Simulation summary

PBEsol predicts that LiH$_2$N (space group I$\bar{4}$) (pressure: 2 GPa) has a m$_e$* of 0.56 m₀.
LDA predicts that TiO2-II (space group Pbcn) (remark: doubtful) has a m$_e$* of 1.96 m₀. Experimentally, TiO2 (anatase, I41/amd) has an electron mass of 1 m_e (smallest effective mass, slightly oxygen-deficient).
LDA predicts that ordered Ba$_{0.5}$Sr$_{0.5}$TiO$_3$ (space group Amm2) (-0.75% strain applied along the [001] axis) has a m$_e$* of 0.59 m₀.
SCAN gives ordered NaTa$_{0.5}$Nb$_{0.5}$O$_3$ (space group Pmm2) (remark: doubtful) a m$_e$* of 0.44 m₀.
PBE predicts that ordered PbHf$_{0.5}$Ti$_{0.5}$O$_3$ (space group I4/m) (remark: doubtful) has a m$_e$* of 0.90 m₀.
mBJ predicts that ScAuF$_4$ (scandium gold fluoride) (space group R$\bar{3}$m) has a m$_e$* of 0.94 m₀.
LDA gives yttrium monoaluminate (YAlO$_3$) (space group Imma) ((001) biaxial strain, ε = -2%) a m$_e$* of 0.77 m₀.
revTPSS predicts that ordered Ge$_{0.3}$Si$_{0.7}$ (space group Imm2) has a m$_e$* of 0.24 m₀.